According to rev-vdW-DF2, the band of the bend of OH bonded to Si (mixed with the Si-O stretch of OH bonded to Si; motion of the slab's own bonds; the higher in wavenumber of 2 such; one mode per cell) at the reacting site before the step O-MoCl4* + BEt3 → O-MoEtCl3* + BEt2Cl (earlier: MoCl5 binds at O-H and loses Cl as HCl) on hydroxylated α-cristobalite SiO2(101) (single silanols, 4.9 OH/nm²) (1.6 nm² surface cell) (remark: such values missed their lab check in r2SCAN+rVV10) has a ν̃_harm of 970 cm^-1.
According to r²SCAN+rVV10, the band of the Si-N stretch of NH2 bonded to Si (mixed with the motion of the slab's own bonds; 9 modes per cell) on β-Si3N4(0001) with NH2 and NH coverages of 6.0 and 6.0 nm⁻² (1.5 nm² surface cell) (remark: such values missed their lab check in r2SCAN+rVV10) has a harmonic vibrational frequency (intensity-weighted average) of 827 cm^-1 and an ω_harm (D in place of H) of 785 cm^-1.
At the PBEsol level, the band of the rock of CH2 bonded to C and Zn (one mode per cell) at the reacting site after the step ZnEt2 → ZnEt* + Et* on bare Ru(0001) (1.0 nm² cell) (remark: such values missed their lab check in r2SCAN+rVV10; the product may have lower forms) shows a ν̃_harm of 580 cm^-1.
At the rev-vdW-DF2 level, the band of the Si-O stretch of O bonded to Mo and Si (mixed with the Mo-O stretch of O bonded to Mo and Si; bend of GeH bonded to three Si; one mode per cell) at the reacting site after the step O-H* + MoO2Cl2 → O-MoO2Cl* + HCl on Si0.5Ge0.5(100), with OH on each dimer's Si and H on its Ge, on alternate sides of the row (1.2 nm² cell) (remark: one random arrangement of the alloy; the product may have lower forms) shows a ν̃_harm of 490 cm^-1.